compound  space group  case  theory  result
MnRh2Ga2Al2  P4mm, tetragonal  (001) surface plane  DFT (r2SCAN)  r2SCAN molecular adsorption energy of H2 -0.19 eV
BaGa4O7  P6_3/m, hexagonal  start: r²SCAN  GW (G0W0@r2SCAN)  calculated electronic band gap 5.6 eV